First-principles data

| compound | case | functional | remark | result |
|---|---|---|---|---|
| adlayer of dmap on Al/Cu-terminated θ-CuAl2(101) | 1.88 nm² cell, dmap: 1-dimethylamino-2-propoxide | r²SCAN+rVV10//rev-vdW-DF2 | not checked against measurements; the surface itself rearranges; a forced packing, past saturation | coverage-dependent average formation energy per adsorbate, θ = 4.8 nm⁻², relative to CH4, H2O, NH3 and H2 in the gas phase 4.08 eV |
| adlayer of NH2 on Al/Cu-terminated η2-CuAl(001) (axes b < c < a) | 1.23 nm² cell | optB88-vdW//rev-vdW-DF2 | not checked against measurements; the surface itself rearranges | E_form per adsorbate (mean, 4.1 nm⁻², reference states NH3(g), H2(g)) -1.09 eV; E_form per adsorbate (mean, 5.7 nm⁻², reference states NH3(g), H2(g)) -1.02 eV; E_form per adsorbate (mean, 8.1 nm⁻², reference states NH3(g), H2(g)) -0.92 eV |
| adlayer of atomic Rh on Rh(100) | 1.16 nm² cell | RPBE//rev-vdW-DF2 | not checked against measurements | E_f per adsorbate at 0.9 nm⁻² (average, referenced to bulk Rh) 0.67 eV; E_f per adsorbate at 13.8 nm⁻² (average, referenced to bulk Rh) 0.00 eV; E_f per adsorbate at 17.2 nm⁻² (average, referenced to bulk Rh) 0.11 eV |
| an adlayer of dmap on Al-terminated NiAl(100) | 1.49 nm² cell, dmap: 1-dimethylamino-2-propoxide | optB88-vdW//rev-vdW-DF2 | not checked against measurements | coverage-dependent average formation energy per adsorbate, θ = 4.7 nm⁻², relative to CH4, H2O, NH3 and H2 in the gas phase 2.67 eV |